a (010)-oriented Cs2Se4Sn2Sr surface [C2/m] (8.5 Å thick film) was studied in HISS (remark: doubtful: it includes the strain energy of another functional's geometry), where its surface formation energy equals 0.2 J/m².